When Lu15ZrO24 (C2) is calculated with DFT-r2SCAN, the electron occupation of the 5d subshell per lutetium atom is 1.2, the centroid of the occupied Lu 5d PDOS (E_F = 0) is -7.32 eV, the electron occupation of the 4f subshell per lutetium atom is 14, the centroid of the occupied Lu 4f PDOS (E_F = 0) is -6.34 eV, the electron occupation of the 4d subshell per zirconium atom is 1.9 and the centroid of the occupied Zr 4d PDOS (E_F = 0) is -7.58 eV. We ran r2SCAN+rVV10 on trigonal Ca₃Ag₂Zn₂Sb₄ (No. 164) and found that its Ca 3d PDOS at E_F (states/eV/Ca atom) is 0.049, its Ag 4d PDOS at E_F (states/eV/Ag atom) is 0.015, its Zn 3d PDOS at E_F (states/eV/Zn atom) is 0.001, its Sb 5s PDOS at E_F (states/eV/Sb atom) is 0.004 and its Sb 5p PDOS at E_F (states/eV/Sb atom) is 0.065. We ran DFT-r2SCAN on monoclinic La₅Ag₂Au₅ (No. 12) and found that its La 5d PDOS at E_F (states/eV/La atom) is 0.95, its La 4f PDOS at E_F (states/eV/La atom) is 0.11, its Ag 4d PDOS at E_F (states/eV/Ag atom) is 0.029 and its Au 5d PDOS at E_F (states/eV/Au atom) is 0.055. When monoclinic Y₃ScMg (No. 12) is calculated with DFT-r2SCAN, the bulk modulus B_0 is 43 GPa. We ran DFT-r2SCAN on orthorhombic CuAg₂Zn₆ (No. 65) and found that its CIELAB lightness L* is 86, its a* is 4, its color parameter b* is 1 and its chroma (C*_ab) is 4. When Ba2Zr3S8 (C2/m) is calculated with GW (G₀W₀@r2SCAN), the computed minimum vertical gap between the valence and conduction bands is 2.92 eV, the QP weight at the VBM is 0.75, the Z(CBM) is 0.77, the computed electronic band gap E_g with SOC included is 2.73 eV and the computed min. direct gap (incl. SOC) is 2.91 eV. When tetragonal CrCoPt₂ (No. 139) is calculated with DFT-r2SCAN, the C_abs/V of a small sphere in water (400–700 nm) is 13 μm²/μm³ and the C_abs/V of a small sphere in water (700–1350 nm) is 3.1 μm²/μm³. When orthorhombic PaBr₂Cl (No. 44) is calculated with r2SCAN+rVV10, the conduction-band effective mass is 2.20 m_0.